DFT results

At the PBEsol ΔSCF on r2SCAN+rVV10 geometries level, a surface Ni atom (bonded to 9 Ni, and to Cl of the adsorbate; level with the adsorbate-free surface's top heavy atom; one of 3 alike) beside reacted MoO2Cl2 (split into ClMoO2 (on Ni) and Cl (on Ni)) on adsorbate-free Ni (111) facet (coverage 1.20 × 10¹⁴ cm⁻²) (remark: its lab check passed, but had no case like this; other products may be lower; about the mean of a spin-split line) shows a Ni 2p3/2 core-level shift with respect to the substrate line of -0.24 eV.